First-principles data

crystal	symmetry	case	functional	ΔHf [eV per atom]	lab value
Ca4 Mg1 Pt3	I4/mcm	-	r²SCAN	-0.88	-
Gd3LuPa4O16	P-4m2	-	r²SCAN	-3.97	-
C3 Ta1 Ti2	P4/nmm	-	r²SCAN	-0.92	-
cubic SrF2	Fm-3m	-	r²SCAN	-4.25	formation enthalpy -1216.3 kJ/mol, or -4.202 eV/atom (298 K)
Hf5 N10 Ti4	P2/m	-	r²SCAN	-1.88	-
Co2 Ge2 K1	I4/mmm	-	r²SCAN	0.01	-
B1 C6 N1 Si8	P-42m	-	r²SCAN	-0.31	-
CsHf2Ta5Bi	P4/nmm	-	r²SCAN+rVV10	-0.09	-
Cs1 Si4 Te4 Zr4	Cmmm	-	r²SCAN	-0.98	-
In2 N1 Sr4	I41/amd	-	r²SCAN	-0.65	-
Bi4 Cs1 Hf2 Na1 Ta32	P4/mmm	-	r²SCAN+rVV10	-0.02	-
S2 Sb3 Se2 Ta2	P-1	-	r²SCAN+D4	-0.69	-
Al2 Ca5 N8 Si2	Pbcn	-	r²SCAN	-1.43	-
Al1 In1 P2	I-42d	-	r²SCAN	-0.56	-
La2 Mg1 O4	Cmce	-	HSE	-3.26	-
La4 O5 Te1	I-4m2	-	r²SCAN	-3.42	-
B1 F1 N2 Sr2	Pnma	-	r²SCAN	-2.01	-
Zn38PdO40	P3m1	-	HSE	-1.47	-
As4 K4 Si1 Ti1	I222	-	r²SCAN+rVV10	-0.71	-
F5 Y1 Zn1	C2/c	-	r²SCAN	-3.61	-
Nb6 Se1 Sn1	Pmma	-	r²SCAN	-0.21	-
Cr1 O5 Zr1	Pnma	-	r²SCAN	-2.56	-
NaMgN	P4/nmm	-	r²SCAN	-0.45	-
C2 In1 Zr4	P63/mmc	-	r²SCAN	-0.78	-
Al3 Ge3 H1 Na4 O13	R3c	-	r²SCAN	-2.31	-
Ga2 Ge1 Sr5	I4/mcm	-	r²SCAN	-0.46	-
Al2 N8 Sn3 Zn3	Pc	-	r²SCAN+rVV10	-0.52	-
Pt4 Rh3 Ta1	P4/mmm	no spin	r²SCAN	-0.24	-
Al1 Hg2 Pd2	I4/mmm	-	r²SCAN	-0.46	-
Bi1 O4 Sc1	P2/c	-	r²SCAN	-2.08	-
Cu2Ga3	P4/mmm	-	r²SCAN+rVV10	-0.05	-
Cu2GaAlO4	P-3m1	-	HSE	-1.80	-